First-principles data

compound	symmetry	system	functional	remark	result
AlSb	No. 216	Al primary knock-on atom (PKA), 7.57 eV PKA bonded to 4 Sb, 144-atom supercell, 0 K, recoil along [0.34 0.92 -1], 49° from the direction to a bonded neighbor, impact parameter 1.1 Å relative to the Al atom 4.2 Å ahead, single trajectory	r²SCAN molecular dynamics	-	t(E<sub>pot</sub>,max) 170.9 fs; PKA displacement at the potential energy maximum 4.73 Å; shortest Al-Al interatomic distance in the supercell during the trajectory 2.58 Å; closest approach between any aluminum atom and any antimony atom in the cell 2.22 Å; shortest Sb-Sb interatomic distance in the supercell during the trajectory 3.44 Å
excess La atom in non-crystalline TiN	-	largest-void insertion with ionic relaxation, mean of the per-site values	RPBE on r²SCAN geometries	not checked against measurements; a learned potential made the glass; an estimate, as the glass settled further at some sites	solution energy relative to bulk La 0.81 eV
Al(CH3CH(CH2)CH3)(Me-amd) adsorbed on Al-terminated NiAl(100)	-	Me-amd: N,N'-dimethylacetamidinate	rev-vdW-DF2	-	ΔΦ<sub>ads</sub> at an area of 1.49 nm² per adsorbate -0.41 eV; largest harmonic frequency of the adsorbed species 2999 cm-1
pair of neutral Lu and Re atoms in vacuum	-	lowest state identified, spin-unrestricted SCF	scalar-relativistic Hartree-Fock	unlike r2SCAN's	net number of unpaired electrons at 0.45 Å 4; net number of unpaired electrons at 0.5 Å 2; net number of unpaired electrons at 1.6 Å 2; net number of unpaired electrons at 1.8 Å 4; net number of unpaired electrons at 2 Å 4
system of one B atom and an unsupported 1H-WS<sub>2</sub> monolayer with one vacant S site in its upper face	-	-	RPBE-D3(0) on r²SCAN+rVV10 geometries	r2SCAN+rVV10 missed the one such barrier measured; bonds of the sheet break open; partly strain, at r2SCAN+rVV10's lattice constant	energy at the translocation transition state referenced to the gas-phase atom -1.95 eV; penetration TS energy referenced to an adatom on the defect-free sheet 0.08 eV
amorphous In-Zn-O with In:Zn = 5:1	-	O atom (bonded to 3 In and 1 Zn; 3.34 Å from the defect) at an O vacancy (charge +2; the missing O was bonded to 4 In; nearest metals In at 1.8 Å, In at 2.4 Å, In at 2.9 Å, In at 3.0 Å and Zn at 3.2 Å)	HSE06 on r²SCAN geometries	such values missed their lab check; a learned potential made the glass	C_Q (e²qQ/h) of ¹⁷O 3.03 MHz
clean Ta(110)	-	ordered monolayer of the alkyne C8H6 (R-C≡CH → RCC* + ½ H2, R = phenyl)	optB88-vdW on rev-vdW-DF2 geometries	this kind of calculation missed its lab check	energetically most favorable coverage on a per-molecule basis (out of 3.72, 4.35 and 5.21) 3.72 molecules/nm²
NbP	No. 109	substrate-free layer, 0.67 nm thick, parallel to the (100) plane, slab of 4 atomic layers, ordered O adlayer (2.6 atoms/nm²) on the top surface, 300 K, transport along [010]	RPBE on rescaled r²SCAN geometries	not checked against measurements; functionals differ widely on its moments	ballistic conductance per unit width 2.41 G₀/nm; area-normalized ballistic conductance 0.277 ×10¹⁵ S/m²; bulk-normalized ballistic conductance per area 4.46; ratio of electrical conductivity to that of the bulk for a common constant relaxation time 2.28; G<sub>bal</sub>/G<sub>bal</sub>,clean along the same crystal direction 0.589
the reaction MoOCl4* → MoCl4* + O* on Mo(321) precovered with 7.2 CO per nm²	-	1.11 nm² cell	rev-vdW-DF2	this method missed its lab check on clean surfaces' barriers; the saddle has no imaginary mode on a rigid slab; the layer rearranges into a higher form than its reference, and a lower one may exist; the clean surface's value is doubtful; further bonds break past the saddle	transition-state energy relative to that on the clean surface, both referenced to the gas phase 2.26 eV
Ta<sub>2</sub>O<sub>5</sub> (amorphous, 4.7 surface OH per nm²)	-	C atom (in C5H16NSi, which has no bond to the surface; bonded to 3 H and Si; one of 3 alike) of reacted SiMe3(NMe2) (turned into C5H16NSi (with H from the slab, with no bond to the surface)), adsorption density 0.79 nm⁻²	r²SCAN on r²SCAN+rVV10 geometries	one small patch, and a learned potential made the glass; the surface is metastable, as it has a lower form; other products may be lower	ground-state QTAIM charge of C -0.81 e; net Bader charge of the core-ionized carbon atom, core-hole charge included -1.43 e; increase in the adsorbate's Bader electron population with the core hole (an overestimate of the charge transfer) 0.06; spread of initial-state C 1s binding-energy shifts over like sites (maximum minus minimum) 0.48 eV
Ta,N-codoped polar orthorhombic ZrO<sub>2</sub> (Pca2₁) with Ta on 6.25% of cation sites and N on 3.12% of anion sites	-	stress-free, one Zr<sub>30</sub>Ta<sub>2</sub>O<sub>62</sub>N<sub>2</sub> SQS, homogeneous ferroelectric reversal, oxygen shifting across the cation planes via the Pbcm phase	r²SCAN	the same calculation in r2SCAN+rVV10 missed its lab check; real films switch at far lower fields	intrinsic coercive field from the maximum slope of the switching path, forward 14.7 MV/cm; backward-switching intrinsic E<sub>c</sub>, from the steepest gradient of the energy–polarization path 14.2 MV/cm
2H-AlN	-	Ti incorporated on the Al sublattice neighboring Li incorporated on the Al sublattice, charge +1, spin 1, about C1 symmetry, nucleus: Al with 4 N at 1.87 to 1.90 Å, 3.18 Å from the atom with the most spin	PBEsol on HSE06 geometries	the ground state is unsure	²⁷Al C<sub>Q</sub> 3.94 MHz; spin density integrated over the atom's Voronoi cell 0.001 electrons
HfZrO4	Pc	La on Hf's site next to interstitial H, polar orthorhombic phase, Hf and Zr in alternate (001) planes, charge -2, C1 symmetry	RPBE at r²SCAN's lattice	-	d(H–Zr) at the defect 2.013 Å
LaF<sub>3</sub> (0001) surface	-	ligand transfer F* + Zn(CH3)2 → CH3* + ZnF(CH3), which hands CH3 to a top La atom (originally bonded to 9 F), 1.33 nm² surface cell	r²SCAN+rVV10	the ligand ends on another atom	ZPE correction to the reaction energy (separated reactants → separated products) -0.02 eV
gas-phase insertion Ti(CH3)2Cp2 + SiH2 → Ti(SiH2CH3)(CH3)Cp2	-	-	ωB97X-D3(BJ)	-	length of the reacting Ti–C bond in the first reactant 2.14 Å; BO_Mayer(Ti–C) of the reacting bond in reactant 1 1.11; q(Ti) (Hirshfeld, reactant 1) 0.34 e
N on Si's site with added H near the interface of nitrided SiO2 on Si(001)	-	7.6 Å from interface 1 on the Si side	HISS	one site in one model; one charge is only metastable; the passivant doesn't stay bonded at the defect; the same calculation in HSE06 missed its lab check	thermodynamic transition level ε(+1/0) relative to the Si valence band maximum -0.22 eV
amorphous In-Zn oxide (In:Zn = 1:3)	-	metal with a share of the trapped electrons at interstitial H (charge -1; with two electrons trapped on metals)	r²SCAN ΔSCF	not checked against measurements; a learned potential made the glass; most sites may ionize in a larger cell; most sites include a lasting rearrangement of the glass; most sites are probably less stable than at charge +1	1σ scatter in ΔE<sub>B</sub>(In 3d) over 25 sites where the atom is In 0.19 eV
ferroelectric LiNbO3	R3c	Pt on Nb's site, in the growth that favours it most, with chemical potentials relative to the elements of -0.03 eV for Pt and -7.72 eV for Nb	r²SCAN with HSE06 band edges	an unsure finite-size correction; not checked against measurements	formation energy in the +5 charge state with the Fermi level at the valence band maximum -2.68 eV
uncoated rutile-phase TiO<sub>2</sub>(110)	-	ordered monolayer of the thiol C11H25NS (R-SH → RS* + H*, R = 11-aminoundecyl, H* on a surface anion)	BEEF-vdW on rev-vdW-DF2 geometries	this kind of calculation missed its lab check; sensitive to the slab's thickness; at one density or more, not every molecule is bonded to the surface; at one density or more, protons moved, so the layer isn't quite the equation's product	energetically most favorable coverage on a per-molecule basis (out of 2.61, 3.49 and 5.23) 2.61 molecules/nm²
gaseous TeO(OH)	-	name: hydroxooxotellurium	binary-encounter-Bethe (BEB) theory on G0W0 levels//ωB97X-D3(BJ)	not checked against measurements	electron-impact total ionization cross section (TICS) at 70 eV 8.22 Å²; electron-impact total ionization cross section (TICS) at 100 eV 8.10 Å²; electron-impact total ionization cross section (TICS) at 200 eV 6.57 Å²; electron-impact total ionization cross section (TICS) at 500 eV 3.93 Å²; electron-impact total ionization cross section (TICS) at 1000 eV 2.40 Å²
near-interface O vacancy in Al<sub>2</sub>O<sub>3</sub>/GaN(0001)	-	2.9 Å into the amorphous Al2O3 from interface 2, the N face, (000-1), of GaN against Al2O3, total charge +1, reaction: H in the O vacancy → the vacancy + H on a nearby anion	r²SCAN	one path at one site in one model; the products have a lower arrangement; only H's modes are counted; not checked against measurements	zero-point energy contribution to the forward reaction barrier for hydrogen (¹H) -0.082 eV; ZPE correction to E<sub>a</sub>,fwd with D in place of H -0.058 eV; ΔZPE of the reverse barrier with hydrogen -0.147 eV; change in reverse barrier height due to zero-point energy, D case -0.104 eV; zero-point vibrational energy (ZPVE) correction to the energy of reaction, with H 0.066 eV; ΔE<sub>ZPE</sub> (reaction, D) 0.047 eV
Ta(CH<sub>3</sub>)<sub>3</sub>Cl<sub>2</sub>(a) → Ta(CH<sub>2</sub>)(CH<sub>3</sub>)<sub>2</sub>Cl<sub>2</sub>(a) + H(a) on Si-terminated TaSi<sub>2</sub>(10-12) predosed to a coverage of 7.9 Cl atoms/nm²	-	surface cell area 1.53 nm²	harmonic transition-state theory on r²SCAN+rVV10//rev-vdW-DF2	the same calculation in rev-vdW-DF2 missed its lab check on clean surfaces' barriers; the surface itself rearranges; the layer rearranges into a lower form than its reference; counts from the reactant's rearranged layer; the top may be too high, as its layer is in a higher form than the reactant's; may include a further rebuilding of the surface; may be too fast, as any rise to the separated fragments isn't counted	log10 of the rate constant of the forward reaction in s⁻¹ at 200 °C -12.8; log10 of the rate constant of the forward reaction in s⁻¹ at 300 °C -8.6; log10 of the rate constant of the forward reaction in s⁻¹ at 400 °C -5.6
IrAl	Pm-3m	cleavage on the (111) plane, cut between atomic planes 0.86 Å apart, with Al outermost on one side and Ir on the other	r²SCAN	-	bonds cut per unit area of the cleavage plane 77.4 per nm²; constrained (uniaxial-strain) modulus M normal to the plane 439 GPa
α-cristobalite SiO2(101) with 4.9 single silanols per nm²	-	those unreacted O-H bonds that were held in place (5 per cell) around the step O-Hf(OMe)3* → O-HfH(OMe)2* + H2C=O (earlier: Hf(OMe)4 monomer binds at O-H and loses OMe as MeOH), 1.6 nm² cell	finite-field PBEsol	not checked against measurements; another conformer than in r2SCAN+rVV10; each bond is taken as a local mode	total integrated IR intensity of their stretching bands before the step (out-of-plane polarization) 292 km/mol
rhombohedral Bi2Te3	R-3m	Zr on Bi's site, in the growth that favours it most, with chemical potentials relative to the elements of -2.29 eV for Zr and 0 eV for Bi	r²SCAN+rVV10 with HSE06 band edges + a hydrogenic model with r²SCAN's band mass	not checked against measurements	formation energy in the 0 charge state with the Fermi level at the valence band maximum 0.74 eV
hydroxylated w-ZnO(10-10) (3.0 terminal OH, 3.0 bridging OH and 3.0 H<sub>2</sub>O per nm²)	-	reaction O-H* + SiH2(NEt2)2 → O-SiH2(NEt2)* + HNEt2 (first ligand exchange), 1.34 nm² surface cell	r²SCAN+rVV10	crowded by its periodic images	ΔE<sub>ZPE</sub> of the intrinsic activation barrier (adsorbed state → TS) -0.02 eV; zero-point vibrational contribution to the energy of the activated complex, relative to the separated reactants 0.00 eV
Ge(111), with one H on each top Ge atom, after replacing 2.4 H per nm² by Br	-	reaction H(surface) + 1/2 Br2(g) → Br(surface) + 1/2 H2(g), 1.25 nm² cell	rev-vdW-DF2//r²SCAN+rVV10	r2SCAN+rVV10 missed its lab check on metals	integral reaction energy at this coverage, averaged from zero coverage -1.39 eV
AlN (space group P63mc) with 1.39% Te occupancy of the N sites (6.7×10²⁰ Te atoms per cm³)	-	periodic array of neutral dopants, undoped r2SCAN lattice, site symmetry m, no SOC	r²SCAN	not checked against measurements; one dopant per cell can't show mixed charge states	free carriers per dopant in the host bands 0.00
fluorine substituting for oxygen in amorphous indium gallium zinc oxide (In:Ga:Zn = 1:1:4)	-	site mean	r²SCAN	a learned potential made the glass; not checked against measurements; a lower hop is often missed; one hop doesn't show how mobile it is	minimum hopping barrier E<sub>b</sub> of F in charge state +1 1.43 eV
antipolar Pbca-ZrO<sub>2</sub> with 3.12% of the host cations replaced by scandium and 3.12% by vanadium	-	zero pressure, one Zr<sub>30</sub>ScVO<sub>64</sub> SQS	r²SCAN	not checked against measurements	ΔE vs. Pca2_1 1.9 meV per formula unit
cleavage of the In–N bond by HF in water for the In(OH)<sub>2</sub>(H<sub>2</sub>O)-NHIn(OH)<sub>2</sub>(H<sub>2</sub>O) cluster model of InN	-	3 additional explicit waters, etchant concentration 1 mol/L, via initial coordination of the entering group to the metal	r²SCAN-D4/SMD//B3LYP-D4	this method missed its lab check; includes the metal's uptake of water; the metal may hold too few waters; forms with a further bridge, which can be much lower, were left out	G(reactant complex) − G(separated reactants) at 25 °C -73.4 kJ/mol; relative Gibbs energy of TS2 (In-N cleavage and H transfer, 25 °C, separated reactants = 0) -23.3 kJ/mol; relative free energy of the product complex (PC) at 25 °C, with the sum of the isolated reactants set to zero -93.0 kJ/mol
O/Ru(0001) at θ = 1/4 ML, hcp hollow sites, (2×2)	-	band of the Ru-C stretch of CH3 bonded to Ru (one mode per cell) at the reacting site after the step Pt(MeCp)Me3 → Pt(MeCp)Me2* + Me*, cell area 1.0 nm²	rev-vdW-DF2	not checked against measurements; the product may have lower forms	per-cell infrared absorption intensity for light polarized normal to the surface 0.5 km/mol